First-principles data

We ran r²SCAN ΔSCF on r²SCAN+rVV10 geometries on a C atom (in C8H20N2Si; bonded to 3 H and C; C-C 1.53 Å; one of 3 alike) of reacted SiH2(NHtBu)2 (split into C8H21N2Si (on Ru) and H (on Ru)) on pristine ruthenium (0001) substrate (adsorbed at an areal density of 0.63/nm²) (remark: not checked against measurements; other products may be lower; a charge-transfer final state, so the main line may lie higher) and found that its core-level C 1s binding-energy shift (relative to C bonded to 3 H and C in gaseous SiH2(NHtBu)2, after adding the adsorbate-free surface's work function) is -0.36 eV and its final-state (screening) part of the C 1s shift (relative to C bonded to 3 H and C in gaseous SiH2(NHtBu)2, after adding the adsorbate-free surface's work function) is -1.52 eV.